Computed values

## ordered HgSe0.4Te0.6 (Cm)
MACE-MPA-0+D3(BJ) (machine-learned potential) results
remark: without LO-TO splitting
top optical phonon: 154 cm⁻¹